Calculated properties

formula & symmetry & case & experiment & method & remark & result \\
\hline
Nb2SrBa3O9 & P-3m1, No. 164 & -1.2% uniaxial strain parallel to [11-20] & - & DFT-HSE06 & - & theoretical lowest direct bandgap 4.546 eV \\
C3Cl3N3 & C2/c, No. 15 & at p = 4 GPa & - & HSE06+D3 & - & theoretical lowest direct bandgap 5.083 eV; hole effective mass mh* harmonically averaged over directions 1.515 m_0 \\
quartz-type germanium oxide & - & -3% axial strain along [0001] at fixed cross-section & unstrained GeO2 (hexagonal, quartz type, P3121): band gap 6.6 eV & DFT-HSE06 & - & theoretical lowest direct bandgap 5.669 eV \\
Cd7Se5Te2 & R3m, No. 160 & - & - & DFT-HSE06 & - & theoretical lowest direct bandgap 0.961 eV \\
ZnBeSeTe & R3m, No. 160 & - & - & GW (G0W0 from r2SCAN) & - & theoretical lowest direct bandgap 2.893 eV \\
Cd2MgSSe2 & Cm, No. 8 & - & - & DFT-HSE06 & - & theoretical lowest direct bandgap 2.277 eV; hole effective mass mh* harmonically averaged over directions 0.430 m_0; modulus of rigidity (Hill average) 17.61 GPa; Young's modulus (Voigt–Reuss–Hill average) 47.52 GPa; isotropic Poisson ratio (VRH) 0.349; polycrystalline longitudinal sound velocity 4.099 km/s \\
tetragonal scheelite bismuth orthovanadate & - & under biaxial strain of +1.6% in the (001) plane & - & DFT-HSE06 & - & theoretical lowest direct bandgap 3.519 eV; hole effective mass mh* harmonically averaged over directions 1.061 m_0; strain energy 4.514 meV per atom; half-trace of the in-plane stress tensor (compression negative) 3.479 GPa \\
monoclinic CaGe2O5 & - & at p = 8 GPa & - & DFT-PBEsol & - & theoretical lowest direct bandgap 3.194 eV \\
Tl2HfBr5I & I4mm & - & - & M11 & - & theoretical lowest direct bandgap 8.679 eV; median optical transition energy E_med 12.50 eV \\
AuYSTe & R-3m, No. 166 & - & - & DFT-r2SCAN & doubtful: the gap is so narrow that the bands may be crossed or inverted & theoretical lowest direct bandgap 0.130 eV \\
AlAsSiS & P3m1 & +1% biaxial strain in the (0001) plane & - & HSE06+D3 & - & theoretical lowest direct bandgap 2.610 eV; hole effective mass mh* harmonically averaged over directions 0.521 m_0; median optical transition energy E_med 5.815 eV; strain energy 2.212 meV per atom; half-trace of the in-plane stress tensor (compression negative) 1.519 GPa \\
PbZrO3 & P21/m & - & - & TASK & - & theoretical lowest direct bandgap 4.245 eV \\